DFT results

Crystal & Case & Theory & Remark & Adsorption energy for molecular (undissociated) adsorption, negative if favourable [eV] \\
\hline
methylated amorphous SiO2 (a model of SiOCH), with 2.8 Si-CH3 and 1.4 OH per nm² & butanoic acid adsorbed, 1.45 nm² cell & r²SCAN+rVV10 & not checked against measurements; one patch of a glass that a learned potential made; the slab may have a lower form & -0.97 \\
clean Cu(111) & bis(ethylcyclopentadienyl)ruthenium adsorbed on a full inhibitor layer of pivalic acid (bound by tBuCOOH → C5H9O2* + ½ H2; 3.4 per nm²), less one molecule per cell,, surface cell area 1.48 nm² & rev-vdW-DF2//r²SCAN+rVV10 & not checked against measurements; the inhibitors move aside, over an unknown barrier & -0.39 \\
amorphous Al₂O₃ surface bearing 7.2 OH groups per nm² & MoO2Br2 adsorbed on a full inhibitor layer of aniline (bound by aniline + OH* → C6H6N* + H2O; 4.5 per nm²), less one molecule per cell,, surface cell area 1.11 nm² & r²SCAN+rVV10 & not checked against measurements; one patch of a glass that a learned potential made; the slab has a lower form & -0.73 \\
clean Ru(0001) & (cyclopentadienyl)tris(dimethylamido)hafnium adsorbed on a full inhibitor layer of trimethylamine (bound by NMe3 → C3H8N* + ½ H2; 3.2 per nm²), less one molecule per cell,, surface cell area 1.57 nm² & optB88-vdW//r²SCAN+rVV10 & not checked against measurements & -1.19 \\